Calculated properties

[PBEsol ΔSCF on r2SCAN+rVV10 geometries] O(2×1)/Mo(110) with threefold-hollow adsorption at θ_O = 0.5, surface Mo atom (bonded to O and 10 Mo, and to S of the adsorbate; 1.1 Å below the adsorbate-free surface's top heavy atom) beside intact adsorbed thiophene, coverage = 0.89/nm2 (remark: its lab check passed, but had no case like this): EB(Mo 3d5/2) (EF = 0, calibrated to one experimental line) = 228.04 eV, Mo 3d5/2 CLS relative to the substrate component = 0.14 eV